Crystal & Case & Functional & Remark & Result \\
\hline
CH2OH adsorbed on Ru(0001) precovered with 1.3 (EtCp) per nm² & 1.59 nm² cell & rev-vdW-DF2 & - & net Bader charge on the adsorbate -0.31 e; work function change on adsorption -0.18 eV; highest harmonic wavenumber of the adsorbate 3420 cm-1 \\
amorphous In-Ga-Zn oxide (In:Ga:Zn = 3:1:1) & O atom (bonded to 4 In; 2.75 Å from the defect) at interstitial H (charge -1; as H on metal; nearest metals In at 2.0 Å, In at 2.0 Å, In at 2.8 Å, In at 2.9 Å and In at 3.0 Å) & r²SCAN & such values missed their lab check; a learned potential made the glass; usually not the lowest form at this charge; includes a lasting rearrangement of the glass & quadrupole coupling C_Q of ¹⁷O 2.05 MHz; field-gradient asymmetry η 0.84 \\
a-InGaZnO (In:Ga:Zn = 1:3:2) & O atom (bonded to 1 In, 1 Ga and 1 Zn; 3.20 Å from the defect) at interstitial H (charge -1; as a hydroxyl; nearest metals Ga at 2.4 Å, Ga at 2.5 Å, Zn at 2.6 Å, Zn at 2.7 Å and In at 2.8 Å) & HSE06 on r2SCAN geometries & such values missed their lab check; a learned potential made the glass; metals trap two of the electrons, and in HSE06 such forms are almost never as stable as charge +1 & quadrupole coupling C_Q of ¹⁷O 3.32 MHz \\
the gas-phase ion-pair formation e⁻ + IrOCl2 → IrOCl⁺ + Cl⁻ + e⁻ & - & CCSD(T)//ωB97X-D3(BJ) & not checked against measurements; some of this molecule's thresholds have a large triples correction & thermochemical threshold energy at 0 K 9.39 eV \\